First-principles data

[HSE06] 4H-silicon carbide, carbon self-interstitial paired with a scandium substitutional on silicon, 4H polytype, charge 0, spin 1/2, on the quasi-cubic site of Si, about Cs symmetry, nucleus: C with 1 C at 1.29 Å, 2 Si at 1.86 Å and 1 Sc at 2.34 Å, with the most spin: isotropic ¹³C hyperfine coupling a = 44.7 MHz, axial ¹³C hyperfine coupling b (A∥ = a + 2b) = 30.6 MHz, net spin on the atom (in its Voronoi cell) = 0.336 electrons, net s spin on the atom (in its PAW sphere) = 0.011 electrons, net p spin on the atom (in its PAW sphere) = 0.160 electrons